## bare Ru(0001) versus hydroxylated monoclinic HfO2(-111), with 2.3 terminal OH and 2.3 bridging OH per nm², initial uptake of bis(cyclopentadienyl)ruthenium with no inhibitor, at 10 Pa precursor
transition-state theory on rev-vdW-DF2//r2SCAN+rVV10 (no better than guessing on published processes) results
remark: this method missed its lab check on sticking probabilities; first steps on ideal surfaces, not a film's selectivity; the reference surface relaxed to a lower form; this approach missed its lab check on selectivity; uptake on Ru(0001) may be too high; uptake on crystalline HfO2 may be too high
log10 of the uptake rate on Ru(0001) over that on crystalline HfO2 (150 °C): 18.8
log10 of the uptake rate on Ru(0001) over that on crystalline HfO2 (250 °C): 16.0
log10 of the uptake rate on Ru(0001) over that on crystalline HfO2 (350 °C): 14.1